Pd3Zn2Al (space group Cmmm) | r²SCAN | density: 9.412 g/cm³ | mean distance to the nearest neighbour: 2.609 Å | lattice constant a: 4.340 Å | lattice constant b: 13.02 Å | lattice constant c: 2.980 Å | mean distance from the Pd site to its 8 nearest neighbours: 2.632 Å
In5N2P2As (space group R3m), (0001) biaxial strain, ε = +2.4% | r²SCAN | density of states within about 0.2 eV of the Fermi level: 0.069 states/eV per atom | energy relative to the unstrained cell: 11.02 meV/atom | mean in-plane stress, positive in tension: 3.241 GPa
SnZr3CGe3 (space group P3m1) | PET-OMAD-S (machine-learned potential) | volume: 20 Å³ per atom
SrGeSO6 (space group P312) | SevenNet-l3i5 (machine-learned potential) | elastic constant C44: 43.40 GPa | Poisson's ratio (Hill average): 0.295 | longitudinal speed of sound in a polycrystal: 6.547 km/s | transverse speed of sound in a polycrystal: 3.529 km/s | elastic Debye temperature: 509.9 K
Al5N4Sb (space group R3m) | r²SCAN | density: 3.847 g/cm³ | mean distance to the nearest neighbour: 1.976 Å | lattice constant a: 3.090 Å | lattice constant c: 48.98 Å | mean distance from the N site to its 4 nearest neighbours: 1.892 Å
ScPd4Au (space group F-43m) | LDA | density of states within about 0.2 eV of the Fermi level: 0.584 states/eV per atom
Ba2CaTa2O8 (space group R-3m) | r²SCAN | mean electronic relative permittivity: 3.452 | long-wavelength refractive index (mean over directions): 1.858 | birefringence (extraordinary less ordinary index): 0.057
In2BiSbS6 (space group Pmn21) | PBEsol | mean electronic relative permittivity: 10.40 | long-wavelength refractive index (mean over directions): 3.225
Fe4Pd6ZnAg (space group I4/mmm) | HSEsol | volume: 14 Å³ per atom
MgTi5 (space group P-6m2), under 10 GPa pressure | HSE06 | volume: 16 Å³ per atom
VMnAl2 (space group F-43m) | optB86b-vdW | shear modulus (Hill average): 57.78 GPa | Young's modulus (Hill average): 155.8 GPa | elastic constant C11: 215.3 GPa | elastic constant C12: 149.8 GPa | elastic constant C44: 84.43 GPa
CuAlC4N4 (space group P-43m) | SevenNet-0 (machine-learned potential) | volume: 21 Å³ per atom
Fr2PI4Br (space group I4mm) | PBE0 | elastic constant C44: 4.52 GPa | highest zone-centre vibration of the computed cell: 378.9 cm⁻¹ | energy of mixing from Fr2PBr5 and Fr2PI5 in the I4mm structure: 0.022 meV/atom | Poisson's ratio (Hill average): 0.267 | longitudinal speed of sound in a polycrystal: 1.601 km/s | transverse speed of sound in a polycrystal: 0.903 km/s
Sc4Zr2In2ON (space group I4/mmm) | MACE-MPA-0 (machine-learned potential) | volume: 18 Å³ per atom
HfFeIrZn (space group F-43m), on the lattice of TiFeIrZn | PBEsol (remark: without LO-TO splitting) | highest zone-center phonon frequency: 242 cm⁻¹
MnRh2Ga (space group Fm-3m) | r²SCAN (remark: without LO-TO splitting) | highest zone-center phonon frequency: 244 cm⁻¹